Calculated properties

tetragonal KNa2O(OH) (No. 107) / DFT (r2SCAN) / avg. Bader charge (K) 0.81 e / avg. Bader charge (Na) 0.83 e / avg. Bader charge (O) -1.52 e / avg. Bader charge (H) 0.59 e
tetragonal SrAu4Ga4 (No. 137) / DFT (r2SCAN) / avg. Bader charge (Sr) 1.50 e / avg. Bader charge (Au) -0.88 e / avg. Bader charge (Ga) 0.51 e
tetragonal LaScPt (No. 129) / DFT (r2SCAN) / avg. Bader charge (La) 1.13 e / avg. Bader charge (Sc) 1.50 e / avg. Bader charge (Pt) -2.63 e
monoclinic Li2ScPuTe4 (No. 10) / r2SCAN+rVV10 / avg. Bader charge (Li) 0.90 e / avg. Bader charge (Sc) 1.71 e / avg. Bader charge (Pu) 1.57 e / avg. Bader charge (Te) -1.27 e
monoclinic Rb3Y2PuO6 (No. 12) / r2SCAN+U / avg. Bader charge (Rb) 0.80 e / avg. Bader charge (Y) 2.17 e / avg. Bader charge (Pu) 2.01 e / avg. Bader charge (O) -1.46 e
triclinic Y4PdO7 (No. 2) / DFT (r2SCAN) / avg. Bader charge (Y) 2.21 e / avg. Bader charge (Pd) 0.74 e / avg. Bader charge (O) -1.37 e
Ba5In3 (P4/ncc) / DFT (r2SCAN) / avg. Bader charge (Ba) 1.03 e / avg. Bader charge (In) -1.71 e
cubic Y6HfS8 (No. 225) / DFT (r2SCAN) / avg. Bader charge (Y) 1.80 e / avg. Bader charge (Hf) 1.90 e / avg. Bader charge (S) -1.58 e
CaTaO2N (P21/c) / DFT (r2SCAN) / avg. Bader charge (Ca) 1.57 e / avg. Bader charge (Ta) 2.86 e / avg. Bader charge (O) -1.36 e / avg. Bader charge (N) -1.70 e
trigonal LiCaGaF6 (No. 163) / DFT (r2SCAN) / avg. Bader charge (Li) 0.92 e / avg. Bader charge (Ca) 1.72 e / avg. Bader charge (Ga) 2.20 e / avg. Bader charge (F) -0.81 e
trigonal AcPdTeO6 (No. 163) / DFT (r2SCAN) / avg. Bader charge (Pd) 1.30 e / avg. Bader charge (Ac) 2.44 e / avg. Bader charge (Te) 3.40 e / avg. Bader charge (O) -1.19 e
monoclinic Cu2SeS3 (No. 6) / DFT (r2SCAN) / avg. Bader charge (Cu) 0.64 e / avg. Bader charge (Se) -0.10 e / avg. Bader charge (S) -0.40 e
hexagonal La3PdGa3Ge2 (No. 189) / DFT (r2SCAN) / avg. Bader charge (La) 1.40 e / avg. Bader charge (Pd) -1.03 e / avg. Bader charge (Ga) -0.20 e / avg. Bader charge (Ge) -1.29 e
monoclinic Ca2CoSbO6 (No. 11) / r2SCAN+U / avg. Bader charge (Ca) 1.61 e / avg. Bader charge (Co) 1.75 e / avg. Bader charge (Sb) 3.06 e / avg. Bader charge (O) -1.34 e
orthorhombic Nb2Pd (No. 69) / DFT (r2SCAN) / avg. Bader charge (Nb) 0.43 e / avg. Bader charge (Pd) -0.86 e
tetragonal Mo2Rh (No. 139) / DFT (r2SCAN) / avg. Bader charge (Mo) 0.35 e / avg. Bader charge (Rh) -0.70 e
cubic NiPt2Se4 (No. 227) / DFT (r2SCAN) / avg. Bader charge (Ni) 0.33 e / avg. Bader charge (Pt) 0.18 e / avg. Bader charge (Se) -0.17 e
B19 NbPt / DFT (r2SCAN) / avg. Bader charge (Nb) 1.20 e / avg. Bader charge (Pt) -1.20 e
orthorhombic C2H7IN6 (No. 33) / r2SCAN+rVV10 / avg. Bader charge (C) 1.02 e / avg. Bader charge (H) 0.31 e / avg. Bader charge (N) -0.58 e / avg. Bader charge (I) -0.70 e
trigonal Hg5TeS4 (No. 156) / r2SCAN+rVV10 / avg. Bader charge (Hg) 0.51 e / avg. Bader charge (Te) -0.16 e / avg. Bader charge (S) -0.59 e
V2MoPt (P4/mmm) / DFT (r2SCAN) / avg. Bader charge (V) 0.95 e / avg. Bader charge (Mo) -0.47 e / avg. Bader charge (Pt) -1.42 e
hexagonal Nb2Mn3Ru (No. 194) / DFT (r2SCAN) / avg. Bader charge (Nb) 0.81 e / avg. Bader charge (Mn) -0.08 e / avg. Bader charge (Ru) -1.38 e
rhombohedral ZnMnF6 (No. 148) / r2SCAN+U / avg. Bader charge (Zn) 1.59 e / avg. Bader charge (Mn) 2.30 e / avg. Bader charge (F) -0.65 e
triclinic C35H24N2O14Rh2 (No. 2) / r2SCAN+rVV10 / avg. Bader charge (N) -1.27 e / avg. Bader charge (H) 0.08 e / avg. Bader charge (Rh) 1.11 e / avg. Bader charge (C) 0.43 e / avg. Bader charge (O) -1.18 e